With r²SCAN ΔSCF on r²SCAN+rVV10 geometries, we obtain for a surface Mo atom (bonded to 10 Mo, and to Cl of the adsorbate; level with the adsorbate-free surface's top heavy atom; one of 5 alike) beside reacted TaCl5 (split into Cl3Ta (on Mo) and 2 × Cl (on Mo)) on bare Mo(110) (coverage 0.89 per nm²) (remark: its lab check passed, but had no case like this; other products may be lower) a Mo 3d5/2 binding energy (referenced to the Fermi level, calibrated to one measured line) of 227.75 eV, a Mo 3d5/2 binding energy shift relative to the substrate peak of -0.15 eV, an initial-state term of ΔEB(Mo 3d5/2) relative to the substrate line of 0.00 eV and a Mo 3d5/2 final-state shift vs. the substrate line of -0.15 eV.